[DFT (LDA)] monoclinic SrLa2HfO6 in P21/c, #14, applied [001]–[010] shear of +3.6%: computed band gap = 4.31 eV
[MACE-MPA-0 (machine-learned potential)] monoclinic SiGe in Cm, #8: volume = 21.7 Å³ per atom
[PET-OMAD-S (machine-learned potential)] MoSe2, 2D sheet, biaxial in-plane strain ε = +1.5%: energy relative to the unstrained cell = 5.849 meV/atom, mean in-plane stress, positive in tension = 1.987 N/m
[hybrid DFT (HSE06)] orthorhombic Pb3HfTi2O9 in Cmm2, #35: computed band gap = 3.35 eV
[DFT (PBEsol)] orthorhombic TaTi2VSi4 in Pmm2, #25: volume = 14.2 Å³ per atom
[DFT (PBEsol)] triclinic SnSiGe2O8 in P-1, #2: electron effective mass = 0.22 electron masses
[r2SCAN+D3(BJ)-ATM] monoclinic SnGeSi2O8 in Pm, #6: volume = 9.1 Å³ per atom
[DFT (LDA)] wurtzite GaP: formation energy = -0.42 eV per atom; vs measured: GaP (cubic, F-43m): formation enthalpy = -102 kJ/mol
[DFT (PBEsol)] rhombohedral MnHfO3 in R3c, #161 (remark: not the ground state; doubtful): electron effective mass = 2.73 electron masses
[DFT (PBEsol)] Rb2AgPO4 in P21/m: computed band gap = 2.15 eV
[MACE-MPA-0 (machine-learned potential)] MoB-type WB, (001) in-plane biaxial strain of +0.8%: energy relative to the unstrained cell = 2.776 meV/atom, mean in-plane stress, positive in tension = 5.293 GPa
[DFT (PBE)] monoclinic Mg3Zn3SSe5 in Cm, #8, (001) in-plane biaxial strain of +1.5%: volume = 25.1 Å³ per atom
[DFT (LDA)] trigonal CdMnTe2 in P-3m1, #164: magnetic moment = 1.19 μB per atom
[DFT (PBEsol)] monoclinic ZrGe3Si2N8 in C2, #5: lattice constant a = 9.665 Å, lattice constant b = 6.687 Å, lattice constant c = 6.606 Å, density = 5.050 g/cm³, mean distance to the nearest neighbour = 1.782 Å, β of the conventional cell = 132.7 °
[DFT (r2SCAN)] NaSrHg2 in Fm-3m: volume = 28.4 Å³ per atom
[DFT (PBEsol)] cubic Eu3Pd4In4 in I-43m, #217: formation energy = -0.58 eV per atom